Simulation summary

compound; symmetry; system; measured; functional; result
AuCoGe2Ti2; Pmn21; substitutional Ag on the Au site (AgAu), sublattice concentration 1/4; -; DFT (PBEsol); "lattice parameter a 3.785 Å; unit cell dimension b 6.301 Å; cell length c 7.413 Å; avg. dopant–NN distance (12 neighbors) 2.771 Å; change in average atomic volume -0.112 %"
C40 NbSi2; P6222; -; a = 4.797 Å (hexagonal); DFT (PBEsol); "lattice parameter a 4.770 Å; cell length c 6.567 Å"
ordered AgGa0.5Al0.5O2; P-3m1; substitutional Si on the Ga site (SiGa), sublattice concentration 1/4; -; DFT (PBEsol); "lattice parameter a 2.907 Å; cell length c 12.43 Å; avg. dopant–NN distance (6 neighbors) 1.829 Å; change in average atomic volume -0.629 %"
ordered W0.5Mo0.5Se2; P-6m2; substitutional Nb on the Mo site (NbMo), sublattice concentration 1/4; -; PBE+D3(BJ); "lattice parameter a 3.299 Å; cell length c 12.62 Å; avg. dopant–NN distance (6 neighbors) 2.557 Å; change in average atomic volume 0.300 %"